{"compound": "AlOPSe3", "space_group": "P1", "method": "mBEEF", "average volume per atom [Å^3/atom]": 25.1}